## hydroxylated (0001) surface of α-quartz SiO₂ with 9.7 geminal Si-OH groups per nm², etch step (*O)SiF3 + NH3(g) → *OH + SiF3(NH2)(g) (NH3 breaking the last Si-O back bond; once the site has reacted with 1 HF), 1.44 nm² surface cell
transition-state theory on HSE06-D3(BJ)//r2SCAN+rVV10 results
remark: r2SCAN+rVV10 missed its lab check on barriers; a higher saddle may lie on the way; the products lie above the transition state
log₁₀ of the barrier-crossing rate (s⁻¹ per free site) from the gas phase at 250 °C and 1 Torr: -4.2
log₁₀ of the barrier-crossing rate (s⁻¹ per free site) from the gas phase at 600 °C and 1 Torr: -1.6
log10 of the rate constant in s⁻¹ for passage from the adsorbed state through the TS at 25 °C: -10.3
log10 of the rate constant in s⁻¹ for passage from the adsorbed state through the TS at 250 °C: -0.7
log10 of the rate constant in s⁻¹ for passage from the adsorbed state through the TS at 600 °C: 4.4